Computed values

crystal & symmetry & system & theory & electron affinity [eV] \\
\hline
GeP & - & sheet & HSEsol & 4.17 \\
RbCaCl3 & R3c & (11-20) surface, 3.8 Å film & BEEF-vdW & 2.94 \\